First-principles data

Crystal & Symmetry & System & Functional & Remark & Result \\
\hline
Sc$_{2}$TiNbGe$_{2}$ & P-4m2, No. 115 & - & GGA-PBEsol & - & N(E) within ~0.4 eV of E$_{F}$ 0.777 states/eV per atom \\
Zr$_{4}$Nb$_{2}$C$_{3}$N$_{3}$ & C2/m, No. 12 & Bi-for-Zr substitution, 1 in 12 & HSE06 hybrid DFT & - & N(E) within ~0.4 eV of E$_{F}$ 0.224 states/eV per atom \\
InGa3P4 & Pm-3m & - & HSE06 hybrid DFT & doubtful: the k-mesh, or the interpolation on it, may be too coarse & N(E) within ~0.4 eV of E$_{F}$ 0.414 states/eV per atom \\
Ti$_{3}$ZnAl & C2/c, No. 15 & - & DFT-LDA & - & N(E) within ~0.4 eV of E$_{F}$ 0.988 states/eV per atom \\
TaNbCN & P6$_{3}$mc, No. 186 & neutral Nb-on-Ta antisite defect, 32-atom cell & HSEsol & - & N(E) within ~0.4 eV of E$_{F}$ 0.257 states/eV per atom \\
Mg$_{3}$WN$_{3}$ & Cmcm, No. 63 & - & GGA-PBEsol & - & N(E) within ~0.4 eV of E$_{F}$ 0.062 states/eV per atom; Voigt–Reuss–Hill shear modulus 90.95 GPa; E$_{Hill}$ 224.8 GPa; isotropic Poisson ratio (VRH) 0.236; v$_{L}$ (polycrystal) 6.518 km/s; aggregate shear-wave velocity V$_{S}$ 3.832 km/s \\
TiAl2 & P63/mmc & V substituting for Ti, 1 in 12 & r2SCAN meta-GGA & - & N(E) within ~0.4 eV of E$_{F}$ 0.430 states/eV per atom \\
Ta$_{2}$NbSiC$_{4}$ & P3m1, No. 156 & Ge-for-C substitution (next to 1 Nb and 3 Ta), 1 in 16 & HISS & - & N(E) within ~0.4 eV of E$_{F}$ 0.290 states/eV per atom \\
LaRh6Sn4 & P-6m2 & Pb substituting for Sn (9-fold site), 1 in 12 & HSE12s & - & N(E) within ~0.4 eV of E$_{F}$ 0.328 states/eV per atom \\
Ag$_{3}$Cu$_{4}$ & I4/mmm, No. 139 & - & r2SCAN meta-GGA & - & N(E) within ~0.4 eV of E$_{F}$ 0.276 states/eV per atom \\
Nb$_{4}$N$_{5}$ & I4/m, No. 87 & - & r2SCAN meta-GGA & - & N(E) within ~0.4 eV of E$_{F}$ 0.226 states/eV per atom \\
Mo$_{3}$VSe$_{3}$Te$_{5}$ & P3m1, No. 156 & neutral Se vacancy (site 1 of 3), 36-atom cell & TASK & - & N(E) within ~0.4 eV of E$_{F}$ 0.113 states/eV per atom; spin polarization P close to the Fermi level 62.20 %; net magnetic moment of the simulation cell (spin only) 5.007 μ_B; maximum local spin moment 2.164 μ_B \\
CsF$_{2}$ & I4/mmm, No. 139 & K-for-Cs substitution, 12.5% K & optB88-vdW & - & N(E) within ~0.4 eV of E$_{F}$ 0.573 states/eV per atom \\
Ta3WMo2N4 & P4mm & neutral W-on-Mo antisite (14-fold site), 40-atom cell & GGA-PBEsol & - & N(E) within ~0.4 eV of E$_{F}$ 0.335 states/eV per atom \\
BaPd$_{6}$Si$_{4}$ & P-6m2, No. 187 & - & OFR2 & - & N(E) within ~0.4 eV of E$_{F}$ 0.410 states/eV per atom \\
TaNiSi & F-43m, No. 216 & - & HSE06 hybrid DFT & - & N(E) within ~0.4 eV of E$_{F}$ 0.467 states/eV per atom \\